According to PBEsol, Sc3PdAg2 (P4/mmm, no. 123) has an elastic constant C33 of 125.0 GPa, an elastic constant C44 of 45.23 GPa, a Hill-averaged Poisson ratio of 0.354, a longitudinal sound speed in the polycrystalline material of 4.630 km/s, a transverse acoustic velocity v_T in polycrystalline form of 2.199 km/s and a Debye temperature from elastic constants of 277.5 K.
At the r2SCAN level, Hf2S (P-3m1) shows an elastic constant C33 of 222.4 GPa, an elastic constant C44 of 100.4 GPa, a Hill-averaged Poisson ratio of 0.292, a longitudinal sound speed in the polycrystalline material of 4.520 km/s, a transverse acoustic velocity v_T in polycrystalline form of 2.451 km/s and a Debye temperature from elastic constants of 303.5 K.
According to PBEsol, LiCd2GaS4 (I-42m) has an elastic constant C33 of 66.33 GPa, an elastic constant C44 of 28.79 GPa, a Hill-averaged Poisson ratio of 0.341, a longitudinal sound speed in the polycrystalline material of 4.424 km/s, a transverse acoustic velocity v_T in polycrystalline form of 2.175 km/s and a Debye temperature from elastic constants of 258.1 K.
At the GFN1-xTB (tight binding) level, Ag2ClI (I-42d, no. 122) shows an elastic constant C33 of 48.26 GPa, an elastic constant C44 of 10.69 GPa, an ω_max(Γ) of the simulation cell of 201.6 cm⁻¹, a Hill-averaged Poisson ratio of 0.415, a longitudinal sound speed in the polycrystalline material of 3.153 km/s and a transverse acoustic velocity v_T in polycrystalline form of 1.201 km/s.
According to HSE06, Ti8In2C3N3 (P-3m1, no. 164) has an elastic constant C33 of 354.1 GPa, an elastic constant C44 of 135.2 GPa and a Hill-averaged Poisson ratio of 0.203.
According to LDA, Ca2RhAgN (P4/mmm) has an elastic constant C33 of 377.7 GPa, an elastic constant C44 of 36.80 GPa, a Hill-averaged Poisson ratio of 0.282, a longitudinal sound speed in the polycrystalline material of 5.323 km/s, a transverse acoustic velocity v_T in polycrystalline form of 2.934 km/s and a Debye temperature from elastic constants of 372.4 K.
At the PBEsol level, Ti2Rh4Ni2B (I4/mmm, no. 139) shows an elastic constant C33 of 344.5 GPa, an elastic constant C44 of 93.67 GPa, a Hill-averaged Poisson ratio of 0.323, a longitudinal sound speed in the polycrystalline material of 6.280 km/s, a transverse acoustic velocity v_T in polycrystalline form of 3.210 km/s and a Debye temperature from elastic constants of 462.1 K.
According to PBEsol, ScRh2Pt (P4/mmm, no. 123) has an elastic constant C33 of 317.7 GPa, an elastic constant C44 of 148.5 GPa and a Hill-averaged Poisson ratio of 0.277.